Simulation summary

Compound	Space group	Method	Magnetic moment per atom [μB per atom]
SrNi4Sn2	I4/mcm	LDA	0.00